DFT results

At the transition-state theory on HSE06-D3(BJ)//r2SCAN+rVV10 level, the reaction O-H* + Ta(NMe2)5 → O-Ta(NMe2)4* + HNMe2 (Ta(NMe2)5 = pentakis(dimethylamido)tantalum) at a full inhibitor layer of acetic acid (bound by AcOH + OH* → C2H3O2* + H2O; 3.4 per nm²) on amorphous SiO2 with 4.1×10¹⁴ OH/cm² (1.45 nm² slab cell, gas phase at 10 Pa) (remark: not checked against measurements; one patch of a glass that a learned potential made; the slab has a lower form; with estimated vibrations) shows a log10(net TOF / s⁻¹) at 150 °C, without competing reactions of -18.5, a log10(net TOF / s⁻¹) at 250 °C, without competing reactions of -16.0 and a log10(net TOF / s⁻¹) at 350 °C, without competing reactions of -14.2.